Computed values

methyl-functionalized amorphous SiO<sub>2</sub> (model of SiOCH) with 2.8 Si-CH<sub>3</sub>/nm² and 1.4 OH/nm², reaction CH3O3S* + H2 → MeSO3H + H* at a full inhibitor layer of methanesulfonic acid (bound by MeSO3H + OH* → CH3SO3* + H2O; 0.7 per nm²), 1.45 nm² slab cell, gas phase at 10 Pa / transition-state theory on rev-vdW-DF2//r2SCAN+rVV10 (remark: r2SCAN+rVV10 missed its lab check on layers' densities and losses; one patch of a glass that a learned potential made; the slab may have a lower form) / Arrhenius activation energy of the reaction from the adsorbed state (250 °C) 1.75 eV / log10 of the rate constant of the reaction from the adsorbed state in s⁻¹ (250 °C) -7.9 / log10 of the reverse rate constant in s⁻¹ (250 °C) 2.9 / Arrhenius activation energy of desorption of the gaseous product (250 °C) 0.35 eV / log10 of the rate constant of desorption of the gaseous product in s⁻¹ (250 °C) 12.8 / log10 of the reaction probability per collision (250 °C) -19.9